With LAK, we obtain for Ge replacing Sc (site 1 of 3) in ordered Sc0.5In0.5N in P3m1, #156 (substitution level 1/9) (remark: doubtful) a net spin moment of the cell of 0.125 μB and a largest spin moment on one atom of 0.033 μB. With HSE06, we obtain for Pt8Ti in I4/mmm, #139 an energy of formation of -0.54 eV/atom. With SevenNet-0 (machine-learned potential), we obtain for Ca substituting for Ba in Ba2LaNbO6 in C2/m (1 in 6) a substitution energy of 0.32 eV. With PBEsol, we obtain for Bi replacing Te in chalcopyrite InAgTe2 (substitution level 1/16) (remark: doubtful: the moment doesn't fit the electron count, so bands are partly filled on this k-mesh) a net spin moment of the cell of 0.681 μB and a largest spin moment on one atom of 0.142 μB.